an isolated pair of neutral S and Te atoms, lowest electronic state found, spin-unrestricted by scalar-relativistic r2SCAN → net number of unpaired spins at a separation of 0.8 Å 2, net number of unpaired spins at a separation of 0.9 Å 2, net number of unpaired spins at a separation of 1 Å 2, net number of unpaired spins at a separation of 1.1 Å 2, net number of unpaired spins at a separation of 1.2 Å 2, net number of unpaired spins at a separation of 1.3 Å 2
pristine Mo(110), methoxo(methyl)bis(methylcyclopentadienyl)hafnium adsorbed, 1.12 nm² cell by transition-state theory on optB88-vdW//r2SCAN+rVV10 (remark: not checked against measurements; crowded by its periodic images; the adsorbed molecule has a nearly broken bond) → Arrhenius desorption activation energy of the intact molecule at 250 °C 2.47 eV, log10 k_des (k_des in s⁻¹) for desorption of the intact molecule at 150 °C -8.3, log10 k_des (k_des in s⁻¹) for desorption of the intact molecule at 250 °C -2.7, log10 k_des (k_des in s⁻¹) for desorption of the intact molecule at 350 °C 1.1, log10 k_des (k_des in s⁻¹) for desorption of the intact molecule at 450 °C 3.8
amorphous In-Ga mixed oxide with a molar In-to-Ga ratio of 2:1, In atom (bonded to 6 O at 2.06 to 2.37 Å), defect-free, quenched sample 1 by LAK on r2SCAN geometries (remark: such values missed their lab check, which had only other elements; a learned potential made the glass) → nuclear quadrupole interaction constant C_Q(¹¹⁵In) -240 MHz
elementary step cyclo[CH(SiCl2)CHCHCHCH]* → cyclo[CH(SiCl)CHCHCHCH]* + Cl* over Si-terminated PtSi(011) (lattice parameters b < a < c) by rev-vdW-DF2 (remark: this method missed its lab check) → activation energy (Ea) relative to the adsorbed reactant state 0.49 eV
the gas-phase dissociation PGMEA → CH3OCH2CH(CH3)OCO + CH3, parent molecule: 1-methoxy-2-propyl acetate by ωB97M-V//ωB97X-D3(BJ) (remark: not checked against measurements) → energy required to break the bond at T = 0 K 4.04 eV
transition state of the gas-phase silylation MoH2Cp2 + SiH4 → MoH(SiH3)Cp2 + H2, singlet path by ωB97X-D3(BJ) → length of the breaking Mo–H bond 1.80 Å, MBO of the breaking Mo–H bond 0.43, length of the breaking H–Si bond 1.73 Å, MBO of the breaking H–Si bond 0.55, interatomic distance R(Mo-Si) of the incipient bond 2.66 Å, Mo–Si Mayer bond order (forming bond) 0.62
reaction Rh(C2H4)2(acac)* → Rh(C2H4)(acac)* + C2H4* on Rh(111), acac: acetylacetonate by r2SCAN+rVV10//rev-vdW-DF2 (remark: this method puts whole depositions too far uphill; the slab's lower magnetic state isn't used) → reaction energy with each species adsorbed separately -0.14 eV
amorphous InGaZnO4 (cooled at 270 K/ps), O atom (bonded to 1 In and 3 Zn; 2.85 Å from the defect) at interstitial H (charge +1; as a hydroxyl; nearest metals Ga at 2.4 Å, Zn at 2.4 Å, Zn at 2.6 Å, Zn at 2.9 Å and Zn at 3.2 Å) by LAK on r2SCAN geometries (remark: such values missed their lab check; a learned potential made the glass) → nuclear quadrupole coupling constant C_Q of ¹⁷O 1.10 MHz
SiC (P63mc), Si on C's site at the quadruple Shockley stacking fault (4,4) on (0001), 4H polytype, Zhdanov numbers counted towards the Si face, charge 0 by PBEsol on rescaled r2SCAN geometries (VASP) (remark: not checked against measurements) → ΔE_seg = E(site nearest fault plane) − E(bulk cubic site) 0.030 eV, ΔE_seg (most stable site near the fault vs. bulk cubic site, < 0 if bound) 0.008 eV
clean (100)-oriented TiN surface, S atom (bonded to 2 C, and to Ti of the surface) of intact adsorbed thiophene, coverage 0.86 per nm² by r2SCAN ΔSCF on r2SCAN+rVV10 geometries (remark: its lab check passed, but had no case like this) → Fermi-referenced S 2p3/2 XPS binding energy calibrated to a single measured peak 163.12 eV
gaseous ZrMe⁺, triplet, cation of: methylzirconium by ωB97X-D3(BJ) → zero point energy (ZPE) 0.888 eV, ω_min (harmonic) 329 cm^-1, highest vibrational frequency in the harmonic approximation 3105 cm^-1
single Al atom on free-standing ML h-BN with an N-rich 5-7 tilt grain boundary (N-N bonds, misorientation 21.8°) by r2SCAN+rVV10 (remark: this method missed its lab check) → maximum binding energy over all sites, relative to the free atom (positive = bound) 2.58 eV, lowest-energy-site energy with respect to bulk aluminum 1.15 eV, lowest-energy-site energy with respect to an adatom on the pristine monolayer -2.28 eV